{"formula": "CdMnAsCl", "sg": "R3m", "case": "ε_biax = +1% in the (10-10) plane", "xc": "PET-OMat-S (machine-learned potential)", "remark": "not the ground state", "atomic volume [Å³/atom]": 27.9}